Calculated properties

| crystal | symmetry | case | theory | remark | result |
|---|---|---|---|---|---|
| KCsCl2 | R-3m, no. 166 | -0.5% biaxial strain in the (0001) plane | MS2 | - | energy relative to the unstrained structure 0.225 meV atom⁻¹; mean in-plane normal stress in the tension-positive convention -0.102 GPa |
| Si2Al3 | Immm, no. 71 | - | DFT-LDA | - | average volume per atom 15.0 A^3/atom |
| diamond cubic Si | Fd-3m, no. 227 | - | optB86b-vdW | - | ΔE (vs. C2/m phase) -82.91 meV atom⁻¹ |
| InSc5N6 | Cmmm, no. 65 | +1.5% shear strain between [100] and [001] | SevenNet-0 (machine-learned potential) | - | energy relative to the unstrained structure 0.941 meV atom⁻¹; shear stress 1.713 GPa |
| Sc2SnS2Te2 | I-4m2, no. 119 | - | PET-MAD-S 1.6 (machine-learned potential) | - | lowest zone-centre optic mode frequency (negative when imaginary) -190.6 cm-1 |
| Ge8SSe4Te3 | Pm, no. 6 | +4.5% uniaxial strain along [010] | HSE06@PBE | - | calculated bandgap 0.88 eV |
| ZnSn2MgO4 | Imm2, no. 44 | at 3 GPa | rev-vdW-DF2 | - | calculated lowest direct bandgap 1.583 eV |
| ZrTi2MoN4 | R3m | +1.2% biaxial strain in the (10-10) plane | DFT (PBEsol) | - | unit-cell edge length a 3.033 Å; length of lattice vector c 30.31 Å; mass density 6.915 g cm⁻³; mean nearest-neighbour (NN) spacing 2.135 Å; shortest bond length from N to its first coordination sphere 2.106 Å; longest N bond length in the first coordination shell 2.250 Å |
| HfZrNbN3 | Imm2 | +2.25% biaxial strain in the (100) plane | DFT (PBE) | - | longest Zr bond length in the first coordination shell 2.329 Å; out-of-plane strain normal to (100) -1.543 % |
| NbTaO5 | Pm, no. 6 | +2% uniaxial strain along [100] | DFT (PBE) | - | calculated lowest direct bandgap 2.706 eV |
| NbTaLi2O6 | R3, no. 146 | -0.8% uniaxial strain along [0001] | DFT (PBEsol) | doubtful | conduction-band effective mass 1.34 m_e |
| NbWS3Se | P3m1, no. 156 | - | PBE+D3(BJ) | - | average DOS within approximately ±0.2 eV of the Fermi level 0.459 states/eV per atom |
| TaK3O8 | I-42m, no. 121 | +1.5% biaxial strain in the (001) plane | DFT-LDA | - | conduction-band effective mass 1.43 m_e |
| Ga2Co3Mn3N2 | Pmmm, no. 47 | - | DFT (PBEsol) | - | average DOS within approximately ±0.2 eV of the Fermi level 0.895 states/eV per atom; electron spin polarization in an energy window around EF -5.74 %; largest atomic spin magnetic moment 1.190 μ_B |
| BaSO4 | Cmcm, no. 63 | - | DFT (PBEsol) | - | conduction-band effective mass 0.50 m_e |
| Ti2PdGeSi2 | P4mm, no. 99 | at 4 GPa | DFT (PBEsol) | - | average DOS within approximately ±0.4 eV of the Fermi level 0.747 states/eV per atom |
| PbCa3F8 | P4/mmm, no. 123 | - | DFT (PBE) | - | lowest zone-centre optic mode frequency (negative when imaginary) 58.80 cm-1; average ε∞ 2.548; direction-averaged n(0) 1.596; Δn (ne − no) -0.019 |
| simple cubic Sb | - | at 2 GPa | LDA+SOC | doubtful | average DOS within approximately ±0.2 eV of the Fermi level 0.467 states/eV per atom |
| HfWC2 | R-3m | +2.4% biaxial strain in the (11-20) plane, other dimensions held | r2SCAN meta-GGA | - | mean nearest-neighbour (NN) spacing 2.249 Å; shortest bond length from W to its first coordination sphere 2.229 Å; longest W bond length in the first coordination shell 2.259 Å |
| SnTiBa2O6 | P4/mmm, no. 123 | +3% uniaxial strain along [110] | r2SCAN meta-GGA | - | average volume per atom 13.7 A^3/atom |
| RbCsCl8 | Pc, no. 7 | +0.75% biaxial strain in the (100) plane | HSE06@PBE | - | calculated lowest direct bandgap 3.863 eV |
| AlBN2 | P3m1, no. 156 | -1.6% biaxial strain in the (0001) plane | HSE06@PBE | - | calculated lowest direct bandgap 6.626 eV |
| Co2GaSn | P4/mmm | at 3 GPa | DFT-LDA | - | average vF 4.354 10⁵ m/s; largest atomic spin magnetic moment 0.722 μ_B |
| B2 TlCa | - | +3.38% shear strain between [001] and [110] | DFT (PBE) | - | lowest zone-centre optic mode frequency (negative when imaginary) 114.5 cm-1 |